Calculated properties

In experiments on NiTe (P63/mmc), the bulk modulus is 103 GPa. When NiAs-type nickel(II) telluride is calculated with r2SCAN meta-GGA, the bulk modulus is 107 GPa.